orthorhombic Ru₂Si (Pnma), Ruᵢ center, Ru-Ru dumbbell on Ru's site, oriented about ⟨010⟩ | r2SCAN + dilute-defect thermodynamics (remark: not checked against measurements) | effective defect formation energy E_f,eff from the local Arrhenius slope of concentration at 300 °C, stoichiometric compound: 4.26 eV | E_f^eff (300 °C, 0.2 at.% excess Ru): 3.91 eV | E_f^eff (300 °C, 0.2 at.% excess Si): 4.62 eV
cubic AlPd (P2₁3), Alᵢ center, in an open site, not as a dumbbell, lowest such form found | r2SCAN + dilute-defect thermodynamics (remark: not checked against measurements) | effective defect formation energy E_f,eff from the local Arrhenius slope of concentration at 300 °C, stoichiometric compound: 3.75 eV | E_f^eff (300 °C, 0.2 at.% excess Al): 2.96 eV | E_f^eff (300 °C, 0.2 at.% excess Pd): 4.53 eV
orthorhombic lutetium monosilicide (Cmcm), v_{Si} center | PBEsol + dilute-defect thermodynamics (remark: the same calculation in r2SCAN missed its lab check on diffusion in compounds) | effective defect formation energy E_f,eff from the local Arrhenius slope of concentration at 300 °C, stoichiometric compound: 2.27 eV | E_f^eff (300 °C, 0.2 at.% excess Lu): 0.00 eV | E_f^eff (300 °C, 0.2 at.% excess Si): 3.55 eV
orthorhombic TiAl₂ (Cmmm), Ti_{Al} center, site of multiplicity 4 and symmetry m2m, with the a axis shorter than b | PBEsol + dilute-defect thermodynamics (remark: not checked against measurements) | effective defect formation energy E_f,eff from the local Arrhenius slope of concentration at 300 °C, stoichiometric compound: 1.32 eV | E_f^eff (300 °C, 0.2 at.% excess Al): 2.44 eV | E_f^eff (300 °C, 0.2 at.% excess Ti): 0.20 eV
Al3V (I4/mmm), V vacancy, D022 structure | RPBE + dilute-defect thermodynamics (remark: the same calculation in r2SCAN missed its lab check on diffusion in compounds) | effective defect formation energy E_f,eff from the local Arrhenius slope of concentration at 300 °C, stoichiometric compound: 1.17 eV | E_f^eff (300 °C, 0.2 at.% excess Al): 0.00 eV | E_f^eff (300 °C, 0.2 at.% excess V): 2.05 eV
orthorhombic titanium monosilicide (Pnma), antisite–interstitial pair (Ti_Si + Si_i), lowest such form found | r2SCAN + dilute-defect thermodynamics (remark: not checked against measurements; uses lower magnetic states in which it wasn't relaxed) | effective defect formation energy E_f,eff from the local Arrhenius slope of concentration at 300 °C, stoichiometric compound: 6.00 eV | E_f^eff (300 °C, 0.2 at.% excess Si): 7.85 eV | E_f^eff (300 °C, 0.2 at.% excess Ti): 4.31 eV
tetragonal titanium trialuminide (I4/mmm), Alᵢ center, Al-Al dumbbell on Al's site, oriented about ⟨001⟩, D022 structure | r2SCAN + dilute-defect thermodynamics (remark: not checked against measurements; uses lower magnetic states in which it wasn't relaxed) | effective defect formation energy E_f,eff from the local Arrhenius slope of concentration at 300 °C, stoichiometric compound: 2.26 eV | E_f^eff (300 °C, 0.2 at.% excess Al): 1.92 eV | E_f^eff (300 °C, 0.2 at.% excess Ti): 2.59 eV
PtAl2 (Fm-3m), Al vacancy | PBEsol + dilute-defect thermodynamics (remark: the same calculation in r2SCAN missed its lab check on diffusion in compounds) | effective defect formation energy E_f,eff from the local Arrhenius slope of concentration at 300 °C, stoichiometric compound: 2.18 eV | E_f^eff (300 °C, 0.2 at.% excess Al): 2.54 eV | E_f^eff (300 °C, 0.2 at.% excess Pt): 2.00 eV
CuAl (C2/m), interstitial Al, in an open site, not as a dumbbell, lowest such form found, cell with β = 125° | r2SCAN + dilute-defect thermodynamics (remark: not checked against measurements) | effective defect formation energy E_f,eff from the local Arrhenius slope of concentration at 300 °C, stoichiometric compound: 1.55 eV | E_f^eff (300 °C, 0.2 at.% excess Al): 1.28 eV | E_f^eff (300 °C, 0.2 at.% excess Cu): 1.76 eV
cubic CaAl₂ (Fd-3m), antisite–interstitial pair (Ca_Al + Al_i), lowest such form found | r2SCAN + dilute-defect thermodynamics (remark: not checked against measurements) | effective defect formation energy E_f,eff from the local Arrhenius slope of concentration at 300 °C, stoichiometric compound: 4.36 eV | E_f^eff (300 °C, 0.2 at.% excess Al): 5.26 eV | E_f^eff (300 °C, 0.2 at.% excess Ca): 3.02 eV
tetragonal HfAl₃ (I4/mmm), Hfᵢ center, in an open site, not as a dumbbell, lowest such form found, D022 structure | r2SCAN + dilute-defect thermodynamics (remark: not checked against measurements) | effective defect formation energy E_f,eff from the local Arrhenius slope of concentration at 300 °C, stoichiometric compound: 3.53 eV | E_f^eff (300 °C, 0.2 at.% excess Al): 5.27 eV | E_f^eff (300 °C, 0.2 at.% excess Hf): 2.81 eV
cubic LiAl₃ (Pm-3m), Liᵢ center, in an open site, not as a dumbbell, lowest such form found | PBEsol + dilute-defect thermodynamics (remark: not checked against measurements) | effective defect formation energy E_f,eff from the local Arrhenius slope of concentration at 300 °C, stoichiometric compound: 2.21 eV | E_f^eff (300 °C, 0.2 at.% excess Al): 2.25 eV | E_f^eff (300 °C, 0.2 at.% excess Li): 2.16 eV